First-principles data

| Compound | Space group | System | Theory | Result |
|---|---|---|---|---|
| (0 0 1)-oriented LuW$_{2}$Mo surface | P4/nmm | - | r²SCAN | E$_{vac}$ − E$_{F}$ 2.97 eV |
| BaPtO3 | Pbca | - | r²SCAN | shear modulus μ 39 GPa; E 99 GPa |
| (02-21)-oriented KBe$_{6}$I$_{13}$ surface | R-3 | - | the study of adsorption in HSE06+D4 (starting from r2SCAN+rVV10's structures) | energy of adsorption of CO from the D4-corrected HSE06 hybrid functional -0.76 eV |
| BiS2 | C2/m | scheme: MBD-FI, parts: layers | HSE06+MBD-FI (on r2SCAN+rVV10's structures) | HSE06 exfoliation energy per unit area with many-body dispersion (MBD-FI) 31.2 meV/Å^2 |
| (1 1 2)-oriented RhIrP surface | P4$_{2}$/mmc | - | r²SCAN | E$_{vac}$ − E$_{F}$ 4.97 eV |
| W$_{26}$C$_{27}$ | Amm2 | - | r²SCAN | calculated density 15.15 g/cm3; energy relative to the most stable decomposition products 99 meV/atom; crystal binding energy relative to isolated atoms 7.86 eV per atom; DOS at E$_{F}$ 0.10 per eV per atom |
| Hf$_{3}$Ge$_{2}$B$_{4}$ | P-3m1 | - | r²SCAN | net spin moment 0.00 μ_B/atom |
| AcNb3O9 | Pna21 | - | HSE06 | computed smallest valence-to-conduction band separation at the same k-point 3.67 eV |